{"compound": "RhH(PF₃)₄/(CH₃)₂NNH₂ thermal ALD process for Rh on Rh(111)", "system": "doses: 10 Pa for 2 s then 100 Pa for 10 s, with 5 s purges", "method": "a mean-field microkinetic model on optB88-vdW//rev-vdW-DF2 (worse than guessing on published processes)", "remark": "this model missed its lab check; no growth of Rh, with solid C favoured; that may be false, as this functional puts deposition too far uphill; not yet steady", "net Rh growth per cycle (100 °C) [atoms/nm²]": 0.015}
{"compound": "silicon-I", "system": "complex formed by a substitutional zinc atom and a silicon vacancy, charge -1, spin 1/2, about Cs symmetry, nucleus: Si with 3 Si at 2.36 to 2.40 Å and 1 Zn at 2.72 Å, 4.13 Å from the atom with the most spin, mean of 2 alike", "method": "PBEsol on HSE06 geometries", "remark": "rough, as it's sensitive to the k-mesh; the isotropic part lacks core polarization", "isotropic ²⁹Si hyperfine coupling a [MHz]": -51.0, "axial ²⁹Si hyperfine coupling b (A∥ = a + 2b) [MHz]": -3.72}
{"compound": "V_OH defect (one H inside an O vacancy) in a-In-Ga-Sn-O with In:Ga:Sn = 4:1:1", "system": "In–H–In bridge in charge state 0, bonds of 2.00 and 2.04 Å, min. H···O separation 2.60 Å", "method": "r²SCAN", "remark": "a learned potential made the glass", "Bader charge of H [e]": -0.49}
{"compound": "Ag at the Σ7 (213̄0)[0001] STGB in hcp Ru", "system": "occupying Ru lattice sites, 3.28 solutes per nm²", "method": "LAK + Landauer transport", "remark": "the same calculation in r2SCAN missed its lab check on pure metals' clean boundaries; may not be converged", "specific resistance added to the clean boundary's [fΩ m²]": 0.235, "specific resistance [fΩ m²]": 0.814, "mean electron reflection probability [%]": 54.4, "Landauer conductance per area [×10¹⁵ S/m²]": 0.6685}
{"compound": "water-solvated anion C₂H₃O₃⁻", "system": "singlet, protonated at alcohol O; ligand, in any protonation state: glycolate", "method": "B3LYP-D4/C-PCM with no outer waters", "O-H bond length of the most positive H [Å]": 0.979, "zero-point energy [kJ/mol]": 140.9}
{"compound": "underdense amorphous InGaZnO₄ of density 5.53 g/cm³", "system": "In atom (neighbours O at 2.09, 2.17, 2.20, 2.23 and 2.56 Å; nearest metal Ga at 2.95 Å; 1.97 Å from the defect) at an O vacancy (charge +1; the missing O was bonded to 2 In and 1 Ga; nearest metals In at 2.0 Å, Ga at 2.0 Å, In at 2.7 Å, Ga at 2.9 Å and Zn at 3.3 Å)", "method": "r²SCAN", "remark": "not checked against measurements; a learned potential made the glass; this method's Ga and In couplings were 30 to 70% too small in two measured radicals; the isotropic part lacks core polarization; this form is never the stable one in HSE06", "isotropic ¹¹⁵In hyperfine coupling [MHz]": 1436, "principal ¹¹⁵In hyperfine value (smallest in size) [MHz]": 1369, "principal ¹¹⁵In hyperfine value (middle in size) [MHz]": 1374, "principal ¹¹⁵In hyperfine value (largest in size) [MHz]": 1564}
{"compound": "reaction ZnF(OH)(g) + e⁻ → ZnF⁺(g) + OH(g) + 2e⁻", "method": "ωB97M-V//ωB97X-D3(BJ)", "remark": "not checked against measurements", "thermochemical threshold energy at 0 K [eV]": 13.50}
{"compound": "substitutional Y on the Hf site with a paired O vacancy at the 180° domain boundary on the (100) plane in polar Pca2₁ HfO₂", "system": "no sign change of the tetragonal X_2⁻ mode, polar layers in register, net charge +1, defect at fractional positions (0, 0, 0) and (0.25, -0.25, -0.25) of the nonpolar parent, O site with CN = 3, wall area 51 Å² per defect, wall migration by the shift-inside path (O stays in its cation tetrahedron)", "method": "r2SCAN+rVV10", "remark": "not checked against measurements; depends on the cell's width", "barrier for the same area of wall without the defect [eV]": 0.308}
{"compound": "elementary step SiHCl₃* + * → SiHCl₂* + Cl* on Mo₅Si₃(110) with Si termination", "method": "RPBE//rev-vdW-DF2", "remark": "not checked against measurements", "reaction energy (each species adsorbed separately) [eV]": -1.60}
{"compound": "tellurium–iodine neutral-atom pair in isolation", "system": "vs. E_cm, classical scattering on the repulsive part of V(r), lowest state found", "method": "scalar-relativistic Hartree-Fock", "remark": "not checked against measurements", "momentum-transfer cross section (at 100 eV) [Å²]": 6.24, "momentum-transfer cross section (at 300 eV) [Å²]": 3.90, "momentum-transfer cross section (at 1000 eV) [Å²]": 2.19, "momentum-transfer cross section (at 3000 eV) [Å²]": 1.15}
{"compound": "cubic carbon", "space_group": "No. 227", "system": "substitutional scandium atom", "method": "r2SCAN with HSE06 band edges", "remark": "such peaks were too low in GaN; this method missed its lab check on levels", "emission peak if radiative (electron capture at charge 0) [eV]": 2.83}
{"compound": "TiN(111), with a full layer of O in the places of the next N, and H on one O in three", "system": "(dimethylamino)trimethylsilane adsorbed, 0.93 nm² cell, gas at 10 Pa", "method": "transition-state theory on optB88-vdW//r2SCAN+rVV10", "remark": "not checked against measurements", "log10 of the equilibrium fractional coverage by the intact molecule, ignoring reactions (250 °C)": -1.9}
{"compound": "one NH3 molecule on free-standing monolayer h-BN with a triangular nine-atom hole (six B and three N) whose 9 rim atoms each carry one H", "system": "at the transition state for passing through", "method": "r2SCAN+rVV10", "distance of its centre of mass from the sheet's mid-plane [Å]": 0.24, "lateral distance of its centre of mass from the defect's centre [Å]": 0.27, "acute angle between the line from the molecule's N to the mean of its H and the sheet's normal [degrees]": 60, "Bader charge of the molecule [e]": 0.02, "shortest distance from the molecule's N to the sheet's H [Å]": 2.13, "shortest distance from the molecule's H to the sheet's H [Å]": 2.02}
{"compound": "gas-phase reaction [Ag(NMe2)]2 → 2 Ag(NMe2)", "method": "a collision-limit estimate on PBE0-D3(BJ)", "remark": "not checked against measurements", "log10 of an upper bound on the high-pressure rate constant in s⁻¹ (200 °C)": -0.9, "log10 of an upper bound on the high-pressure rate constant in s⁻¹ (300 °C)": 2.6, "log10 of an upper bound on the high-pressure rate constant in s⁻¹ (400 °C)": 5.1}
{"compound": "Mg-doped m-HfO₂ (P21/c), 3.12 cat% Mg, with 1.56% compensating O vacancies", "system": "lattice-matched to the polar phase's (001) plane under 0% biaxial strain, own minimum-energy orientation, cation disorder from a single Hf₃₁MgO₆₃ SQS", "method": "r2SCAN+rVV10", "density [g/cm³]": 10.029, "effective polar phonon frequency [cm-1]": 347}
{"compound": "elementary step SiFI* → SiF* + I* at the Co/Si-terminated (100) surface of CoSi", "method": "harmonic transition-state theory on rev-vdW-DF2", "remark": "this method missed its lab check on barriers", "log10 of the forward rate constant in s⁻¹ (200 °C)": 10.1, "log10 of the forward rate constant in s⁻¹ (300 °C)": 10.5, "log10 of the forward rate constant in s⁻¹ (400 °C)": 10.8, "log10 of the backward rate constant in s⁻¹ (300 °C, per site at unit coverages)": 12.4}
{"compound": "w-aluminum nitride", "system": "complex formed by an aluminum-site vacancy and a nitrogen-site vacancy, most stable configuration of each charge state", "method": "r²SCAN", "remark": "not checked against measurements", "relaxation volume (charge -2, Fermi level at the valence band top) [Å³]": 1.4, "relaxation volume (charge -2, Fermi level at the conduction band bottom) [Å³]": -12.1, "slope of the formation energy with tensile biaxial strain in the (001) plane (charge -2, Fermi level at the valence band top) [meV/%]": -284, "slope of the formation energy with tensile strain under uniaxial stress along [100] (charge -2, Fermi level at the valence band top, minimum over orientations) [meV/%]": -111, "slope of the formation energy with tensile strain under uniaxial stress along [100] (charge -2, Fermi level at the valence band top, maximum over orientations) [meV/%]": -82}
{"compound": "CF₃C(O)CC(CF)O_ads → CC(O)CC(CF₃)O_ads + F_ads on aluminum-terminated theta-phase CuAl₂(001)", "method": "rev-vdW-DF2", "C-F distance in the transition state (breaking bond) [Å]": 2.05, "magnitude of the transition state's imaginary frequency (rigid slab) [cm-1]": 189, "net Bader charge on the adsorbate in the transition state [e]": -3.54, "zero-point correction to the forward barrier [eV]": -0.04}
{"compound": "the gas-phase reaction MoOF3 + H2 → Mo(O)HF2 + HF", "method": "transition-state theory on CCSD(T)//PBE0-D3(BJ)", "remark": "not checked against measurements", "log10 of the rate per molecule in s⁻¹ under 100 Pa of the co-reactant (200 °C)": -6.8, "log10 of the rate per molecule in s⁻¹ under 100 Pa of the co-reactant (300 °C)": -5.0, "log10 of the rate per molecule in s⁻¹ under 100 Pa of the co-reactant (400 °C)": -3.7}
{"compound": "bare copper(111)", "system": "reaction Ru(tmm)(CO)3 → Ru(CO)3* + tmm* (Ru(tmm)(CO)3 = tricarbonyl(trimethylenemethane)ruthenium) at a full inhibitor layer of aniline (bound by aniline → C6H6N* + ½ H2; 5.4 per nm²), less one molecule per cell,, A = 1.48 nm² per cell", "method": "optB88-vdW//r2SCAN+rVV10", "remark": "not checked against measurements; the top may be a constrained point on the way into the layer", "transition-state energy (relative to the separated reactants) [eV]": 2.40, "activation barrier (from the adsorbed state) [eV]": 3.03, "shift of the transition-state energy by the inhibitor (inhibited less uninhibited surface, each at its best site) [eV]": 2.50}
{"compound": "monoclinic hafnia", "space_group": "No. 14", "system": "tantalum incorporated on the hafnium sublattice, defects of charge +1, no scattering by free electrons or holes, mean over crystal directions", "method": "PBEsol (partly with r2SCAN force constants) + T-matrix and Boltzmann transport", "remark": "the same calculation in r2SCAN missed its lab check on dopants that give free carriers; the defect's scattering is probably a little low; the change in the bonds probably reaches beyond the atoms calculated; the host's anharmonic force constants fit less well than usual", "threshold defect concentration (lowering the lattice thermal conductivity at 300 K by 10%) [cm⁻³]": 6.1e+20}
{"compound": "monoclinic HZO", "space_group": "No. 7", "system": "nitrogen incorporated on the oxygen sublattice, polar orthorhombic phase, Hf and Zr in alternate (001) planes, charge +2, spin 1/2, on the O site with 2 Hf and 1 Zr at a mean 2.11 Å, about C1 symmetry, nucleus: N with 1 O at 1.38 Å, 1 Hf at 2.10 Å and 1 Zr at 2.22 Å, part of the defect and with the most spin", "method": "PBEsol on HSE06 geometries", "isotropic ¹⁴N hyperfine coupling a [MHz]": 18.4, "axial ¹⁴N hyperfine coupling b (A∥ = a + 2b) [MHz]": 34.7, "quadrupole coupling eQVzz/h of ¹⁴N [MHz]": -6.52, "net spin on the atom (in its Voronoi cell) [electrons]": 0.682}
{"compound": "N_O in amorphous In-Ga-Zn-O (In:Ga:Zn = 1:3:2)", "method": "r²SCAN", "remark": "a learned potential made the glass; not checked against measurements, and a related check on crystals missed", "standard deviation over sites of the reaction energy of filling the O vacancy (from ½N2, charge 0 when empty and -1 when filled, Fermi level at the conduction band minimum) [eV]": 0.55, "standard deviation over sites of the reaction energy of filling the O vacancy (from ½N2, charge +2 when empty and -1 when filled, Fermi level at the conduction band minimum) [eV]": 0.61}
{"compound": "rhodium–gold neutral-atom pair in isolation", "system": "lowest state found, E(AB) − E(A) − E(B)", "method": "scalar-relativistic MP2", "remark": "not checked against measurements", "interaction energy (0.4 Å apart) [eV]": 7992.5, "interaction energy (1 Å apart) [eV]": 269.2, "interaction energy (1.1 Å apart) [eV]": 169.4, "interaction energy (1.2 Å apart) [eV]": 108.3, "interaction energy (1.3 Å apart) [eV]": 69.19, "interaction energy (1.4 Å apart) [eV]": 43.97}